LAK on r2SCAN geometries run on gallium zinc oxide (amorphous, 1 Ga per 2 Zn), Zn atom (neighbours O at 1.92, 1.95, 2.04 and 2.23 Å; nearest metal Zn at 2.87 Å; 5.14 Å from the defect) at an O vacancy holding one H (charge 0; as H on metal; the missing O was bonded to 1 Ga and 3 Zn; nearest metals Ga at 1.7 Å, Zn at 2.0 Å, Zn at 2.8 Å, Zn at 3.1 Å and Ga at 3.5 Å) (remark: a learned potential made the glass; the structure isn't a minimum in HSE06; it may ionize in a larger cell; this form is never the stable one in HSE06) finished: spin-up minus spin-down s-electron count in the atomic PAW sphere = 0.007 electrons, p-projected spin density integrated over the atomic PAW sphere = 0.006 electrons, n_d↑ − n_d↓ in the atom's PAW sphere = 0.005 electrons
r2SCAN run on titanium carbide (Fm-3m), Cr hopping between interstitial positions finished: net atomic charge of Cr from Bader analysis, lowest-energy state = 0.90 e, μ(Cr) in the lowest-energy state = 0 μ_B, ΔV_rel (ground state) = 20.4 Å^3, d_min(Cr-C) in the lowest-energy configuration = 1.84 angstrom, d_min(Cr-Ti) in the lowest-energy configuration = 2.25 angstrom
PBEsol on HSE06 geometries run on α-alumina (R-3c), F–La complex (FO–LaAl), q = 0, S = 1/2, approximately C1 symmetry (remark: this charge is never the stable one) finished: total net spin on aluminum atoms = 0.40 electrons, total net spin on fluorine atoms = 0.12 electrons, total net spin on lanthanum atoms = 0.20 electrons, total net spin on oxygen atoms = 0.28 electrons
PBEsol on HSE06 geometries run on w-aluminum nitride, Os replacing Al (OsAl), charge +3, spin 1, about C3v symmetry, nucleus: N with 1 Os at 1.86 Å and 3 Al at 2.00 to 2.03 Å, 1.86 Å from the atom with the most spin, mean of 3 alike finished: a_iso(¹⁴N) = -0.13 MHz, ¹⁴N dipolar HFCC A_dip (A∥ = A_iso + 2A_dip) = -2.03 MHz, e²Qq/h (¹⁴N) = 1.44 MHz, net unpaired spin inside the atomic Voronoi polyhedron = 0.150 electrons
ωB97X-D3(BJ) run on post-reactive complex in the gas-phase reaction of Pt(CH2CHCH2)2 with CH3SH to give Pt(CH2CHCH2)(CH3S) and CH3CHCH2, calculated as a singlet finished: Pt-C bond length (bond that breaks during the reaction) = 2.18 angstrom, Pt-C MBO (bond broken on reaction) = 1.09, H-S bond length (bond that breaks during the reaction) = 3.08 angstrom, H-S MBO (bond broken on reaction) = 0.00, r(Pt–S) for the bond made in the reaction = 2.30 angstrom, bond order (Mayer) of the Pt–S bond formed on going from reactants to products = 0.92
harmonic transition-state theory on r2SCAN+rVV10//rev-vdW-DF2 run on Rh(PF3)2(ad) → Rh(PF3)(ad) + PF3(ad) on RhSi(011) (MnP prototype, axis lengths b < a < c, Si-terminated) with Si precoverage 12.6 nm⁻², in-plane cell area 1.58 nm² (remark: the same calculation in rev-vdW-DF2 missed its lab check on clean surfaces' barriers; the barrier may be too high, as the path starts above the reactants' lowest state; the search may have missed a lower arrangement of the layer) finished: log10 k_f(200 °C) in s⁻¹ = 6.9, log10 k_f(300 °C) in s⁻¹ = 7.9, log10 k_f(400 °C) in s⁻¹ = 8.7, log10 of the reverse reaction rate per site in s⁻¹ at unit coverages and 300 °C = 6.4
r2SCAN run on lateral F diffusion within the coincidence-lattice interface of Rh(111) on N-terminated TiN(111), 16:13 heterointerface supercell, azimuthal angle 13.9°, misfit strain of -0.4% and -0.4% accommodated in TiN (remark: this method missed its lab check; an idealized interface; metastable, as the host can rebuild around the defect; some host atoms leave their sites in the lowest form) finished: barrier to interstitial diffusion of F along [-101] = 1.00 eV, barrier to interstitial diffusion of F along [1-21] = 1.00 eV
r2SCAN with HSE06 band edges run on ordered Sc0.125Al0.875N (Cm), Mo interstitial (Mo_i), chemically ordered alloy (remark: a lower state may be missing; a charge may not be stable) finished: lowest charge state that is stable = -3 e
PBEsol ΔSCF on HSE06 geometries run on (001)-oriented monoclinic HfO2 on amorphous SiO2, O atom (bonded to 3 Si at 1.77 to 1.88 Å; 2.2 Å from the defect's centre; 2.6 Å into the amorphous SiO2 from the interface) at an O vacancy (charge +2; 4.6 Å into the amorphous SiO2 from the interface) in a stack (remark: atoms' shifts narrowly missed their lab check; one small model of the interface) finished: O 1s BE shift vs. the same atom without the defect = 2.96 eV, O 1s binding-energy shift excluding final-state screening, vs. the same atom with no defect = 3.36 eV, O 1s ΔBE, final-state part (with defect minus without, same atom) = -0.40 eV
rev-vdW-DF2 run on bare Ir(111) substrate, ordered monolayer of the thiol C12H10S (R-SH → RS* + ½ H2, R = biphenyl-4-yl), surface density 5.24 molecules per nm², 2 in each cell (remark: not checked against measurements; a thicker slab probably binds a little more strongly) finished: energy of reaction per attached molecule starting from the unfunctionalised substrate and the gas (negative if downhill) = -1.88 eV, energy change per unit area on reaction of the gas with the uncoated surface (negative if energy is released) = -9.8 eV/nm²
ωB97M-V/SMD//B3LYP-D4 with 12 explicit outer waters run on neutral complex [La(SO4)(OH)(H2O)6] in water, dodecahedral, singlet, ligand bound by 1 sulfuryl O; ligand, in any protonation state: sulfate finished: net intrinsic atomic orbital charge of the outer-sphere water molecules = -0.07 e
PBEsol run on single Au adatom at an A step (with a square microfacet) of Ru(0001) (remark: the same calculation in r2SCAN+rVV10 missed its lab check on metal adatoms) finished: E_ads(step foot) relative to the gas-phase atom (negative = exothermic) = -4.438 eV
PBEsol on r2SCAN geometries run on one extra Ir atom in phosphosilicate glass whose P:Si atomic ratio is 1:8, lowest-energy site per supercell, averaged over supercells (remark: not checked against measurements; the glass is a bond-switching model) finished: (+2/+1) CTL above the VBM = 0.88 eV, (+1/0) CTL above the VBM = 1.85 eV, (0/−1) CTL above the VBM = 3.57 eV
RPBE on rescaled r2SCAN geometries run on purple plague (Fm-3m), free-standing 1.07 nm diameter [110] nanowire, periodic Al14Au7 cell of 21 atoms, current parallel to the wire, at 300 K (remark: not checked against measurements; partly reconstructed from the ideal cut) finished: conductance in the ballistic limit = 6.61 G₀, ballistic Landauer conductance per cross-sectional area G/A = 0.557 ×10¹⁵ S/m², area-normalized ballistic conductance relative to bulk = 0.798, bulk-normalized conductivity (CRTA, same τ as bulk) = 0.547
LAK on r2SCAN+rVV10 geometries run on 2H-stacked WS2 (P63/mmc) in which tellurium substitutes for 2.08% of the sulfur atoms (impurity density 7.7×10²⁰ cm⁻³), bulk layered material, ordered neutral dopants, lattice constants fixed at pristine r2SCAN+rVV10 values, SOC neglected (remark: not checked against measurements) finished: doped-to-undoped conduction band velocity ratio at the filling level for one electron per dopant, corrected for supercell band folding = 1.02, unfolded conduction-band spectral weight at the Fermi level expected for one electron per dopant = 97 %, fraction of conduction-band weight on tellurium at the level one electron per dopant would fill to = 1.0 %, projected weight of the undoped conduction band on the atom to be replaced, at the level one electron per dopant would reach = 0.5 %
PBEsol on HSE06 geometries run on 4H-SiC (P63mc), interstitial Rh, 4H polytype, charge +2, spin 1/2, about Cs symmetry, nucleus: Si with 4 C at 1.86 to 1.88 Å, 4.05 Å from the atom with the most spin (remark: the isotropic part lacks core polarization) finished: Fermi-contact hyperfine coupling a for silicon-29 = -51.2 MHz, anisotropic part b of the silicon-29 hyperfine interaction (where A∥ = a + 2b) = -7.65 MHz
transition-state theory on RPBE with r2SCAN+rVV10's prefactor run on lone H ad-atom directly on ZrN(100), with no layer in between (remark: the same calculation in r2SCAN+rVV10 missed its lab check on barriers; the program warned about an electronic state) finished: hopping rate per path in the easiest direction at 25 °C = 3.6e+07 s⁻¹, hopping rate per path in the easiest direction at 100 °C = 4.3e+08 s⁻¹, hopping rate per path in the easiest direction at 250 °C = 7.1e+09 s⁻¹, hopping rate per path in the easiest direction at 400 °C = 3.4e+10 s⁻¹
harmonic transition-state theory on optB88-vdW//rev-vdW-DF2 run on reaction Ru(acac)2(CO)2* → Ru(acac)(CO)2* + acac* on Al-terminated RuAl(100) precovered with 4.3 C2H5 per nm², 1.61 nm² cell, acac: acetylacetonate (remark: the same calculation in rev-vdW-DF2 missed its lab check on clean surfaces' barriers; any barrier to entering the layer is left out; only an estimate, as no saddle converged; may be too fast, as any rise to the separated fragments isn't counted) finished: log10(reaction probability per collision from the gas) at 300 °C, site blocking by the layer ignored = 0.0
r2SCAN with HSE06 band edges run on ordered In0.25Al0.75P (P-43m), Bi replacing In (BiIn), atomically ordered alloy, growth limit most favourable to defect formation, bismuth and indium chemical potentials of 0 and -0.76 eV, respectively, measured from the elements (remark: not checked against measurements) finished: formation energy at the VBM for charge state +2 = -0.24 eV, formation energy at the VBM for charge state +1 = 0.41 eV, formation energy at the VBM for charge state 0 = 1.68 eV, formation energy at the VBM for charge state -1 = 4.30 eV, formation energy at the VBM for charge state -2 = 6.97 eV, defect formation enthalpy with the Fermi energy at midgap = 1.61 eV
binary-encounter-Bethe (BEB) theory on G0W0 levels//ωB97X-D3(BJ) run on gaseous BF3(OMe2), name: (dimethyl ether)trifluoroboron (remark: not checked against measurements) finished: electron-impact ionization rate constant (Maxwellian EEDF, T_e = 2 eV) = 4.8e-17 m³/s, electron-impact ionization rate constant (Maxwellian EEDF, T_e = 3 eV) = 7.2e-16 m³/s, electron-impact ionization rate constant (Maxwellian EEDF, T_e = 5 eV) = 7.6e-15 m³/s, electron-impact ionization rate constant (Maxwellian EEDF, T_e = 10 eV) = 5.7e-14 m³/s
r2SCAN molecular dynamics run on clean GaAs(110) surface, recoil ejection of As from the surface, 50° off-normal (outward) kick at a random open azimuth to the topmost As with 3 As-Ga bonds to the surface, 10.06 eV, one trajectory, 1.35 nm² cell, 0 K finished: height of the As atom above its initial position at 15.84 fs = 0.51 angstrom, height of the As atom above its initial position at 32.37 fs = 1.04 angstrom, height of the As atom above its initial position at 48.48 fs = 1.53 angstrom, height of the As atom above its initial position at 65.7 fs = 2.00 angstrom, height of the As atom above its initial position at 86.68 fs = 2.51 angstrom, height of the As atom above its initial position at 112.17 fs = 3.03 angstrom
DD-PBE0 on HSE06 geometries run on monoclinic zirconia (P21/c), Zn replacing Zr (ZnZr), charge -1, spin 1/2, about C1 symmetry, nucleus: Zr with 7 O at 2.06 to 2.28 Å, 2.13 Å from the atom with the most spin (remark: this charge is never the stable one) finished: ⁹¹Zr nuclear quadrupole coupling constant (NQCC) = 20.1 MHz, net unpaired spin inside the atomic Voronoi polyhedron = -0.009 electrons
harmonic transition-state theory on optB88-vdW//rev-vdW-DF2 run on reaction Co(CO)4* → Co(CO)3* + CO* on Co/Si-terminated CoSi(100) precovered with 2.6 N(CH3)2 per nm², in-plane cell area 1.17 nm² (remark: the same calculation in rev-vdW-DF2 missed its lab check on clean surfaces' barriers; the barrier may be too high, as the path starts above the reactants' lowest state; the saddle is mainly another motion than the bond's breaking; may be too fast, as any rise to the separated fragments isn't counted) finished: log10(reaction probability per collision from the gas) at 300 °C, site blocking by the layer ignored = 0.0
LC-ωPBE-D3(BJ)/SMD//B3LYP-D4 run on H2O2 attack on the Ge-O bond of Ge(OH)3-OH in water, with the O-O bond of H2O2 kept intact, with 3 extra explicit water molecules and 1 M etchant, via an associative route (remark: this method missed its lab check) finished: Gibbs free energy of the reactant complex relative to the separated reactants at 25 °C = 24.2 kJ mol⁻¹, relative Gibbs energy of intermediate 3 (adduct, 25 °C, separated reactants = 0) = 46.0 kJ mol⁻¹
r2SCAN-D4/SMD//B3LYP-D4 with 12 explicit outer waters run on aqueous-phase conversion of [Ge(C2H3O2)(OH)4]⁻ to [Ge(C2H3O2)2(OH)3]⁻ by C2H4O2 with release of H2O, ligand, in any protonation state: acetate (remark: not checked against measurements, and ωB97M-V/SMD's mean absolute error on binding constants is 2.5 log units) finished: logarithm of the equilibrium constant (log_10 K) at 25 °C = 0.1
r2SCAN ΔSCF run on amorphous In-Ga-Zn oxide (In:Ga:Zn = 1:4:1), O atom (neighbours Ga at 1.80 Å (which has 4 O), Ga at 1.85 Å (4 O), In at 2.31 Å (6 O)), defect-free, quenched sample 6 (remark: not checked against measurements; a learned potential made the glass) finished: O 1s BE shift vs. mean O BE of the defect-free film = -0.09 eV
optB88-vdW//rev-vdW-DF2 run on adsorbed COOH on Mo(110) with preadsorbed (CH3)3CN at 2.9 per nm², in-plane cell area 1.75 nm² (remark: the same calculation in rev-vdW-DF2 missed its lab check on clean surfaces) finished: formation energy E_f with respect to gaseous H2O, CH4 and H2 = 0.65 eV
HSE06 run on hexagonal gallium nitride, Be–vacancy complex (BeGa–VN), spin magnetic moments of 0 and 1 μB in charge states +2 and +1, respectively (remark: one charge is never the lowest (negative U); such energies were too low in their lab check) finished: vertical luminescence energy for conduction-band electron capture, initial defect charge +2 = 1.03 eV, vertical optical transition energy for electron ionization at q = +1 = 3.03 eV, vertical transition energy for radiative hole capture, initial charge state +1 = 0.18 eV, vertical photoionisation energy for hole release from charge state +2 = 2.18 eV
HSE06 run on diamond (carbon), Al–B complex (AlC–BC), charge +1, spin 1/2, about Cs symmetry, nucleus: C with 4 C at 1.50 to 1.55 Å, 1.5 Å from the atom with the most spin (remark: probably depends on the cell's size) finished: ¹³C Fermi contact term a = -8.73 MHz, dipolar ¹³C hyperfine coupling constant T (A∥ = a_iso + 2T) = 2.52 MHz, net unpaired spin inside the atomic Voronoi polyhedron = 0.010 electrons, site-projected net spin of s character (PAW sphere) = -0.001 electrons, p-projected spin magnetization within the atom's PAW sphere = 0.006 electrons
r2SCAN+rVV10 run on amorphous-phase CaMgSi2O6, reaction Si-O + NH3 → Si-NH2 + H-O of one molecule with one Si-O bond, single 1.7 Å bond picked for low TS energy, attacked Si 5-fold coordinated by O, leaving O 2-fold coordinated by Si, bond angle at that O 126° (remark: not checked against measurements; a learned potential made the glass; other bonds change too; the search is unsure in glasses with a metal) finished: energy of the pre-reaction complex relative to the gas-phase molecule and the bare glass = 0.45 eV
G0W0@ωB97X-D3(BJ)//ωB97X-D3(BJ) run on gaseous BF(NH2)2, name: diaminofluoroborane finished: vertical ionization energy from occupied level 1 (counted from the HOMO, degenerate levels as one) = 9.9 eV, vertical ionization energy from occupied level 2 (counted from the HOMO, degenerate levels as one) = 11.6 eV, vertical ionization energy from occupied level 3 (counted from the HOMO, degenerate levels as one) = 14.1 eV, vertical ionization energy from occupied level 4 (counted from the HOMO, degenerate levels as one) = 15.6 eV, vertical ionization energy from occupied level 5 (counted from the HOMO, degenerate levels as one) = 15.9 eV, vertical ionization energy from occupied level 6 (counted from the HOMO, degenerate levels as one) = 16.0 eV
RPBE//r2SCAN+rVV10 run on LaF3(0001), reaction La* + 3 F* + 2 CF3COOH(g) → La vacancy + LaF(CF3COO)2(g) + 2 HF(g) at a top La atom (originally bonded to 9 F), 1.33 nm² cell (remark: r2SCAN+rVV10 missed its lab check on which materials etch) finished: ΔE_overall per atom removed = 2.98 eV